First-principles data

PBEsol predicts that Pt₂Ge₃ (Pnma, orthorhombic) (+2.4% uniaxial strain along [001]) has a volume of 17 Å³/atom.
PET-OMat-S (machine-learned potential) gives delafossite YCuO₂ (R-3m, rhombohedral) a volume of 16 Å³/atom.